Calculated properties

NbTeF$_2$ (P4/mmm) was studied in MACE-MPA-0 (machine-learned potential) (remark: without LO-TO splitting), where its ω$_{max}$(Γ) equals 422 cm⁻¹.
SnSiO$_4$ (F-43m) was studied in MACE-MPA-0 (machine-learned potential) (remark: without LO-TO splitting), where its ω$_{max}$(Γ) equals 1032 cm⁻¹.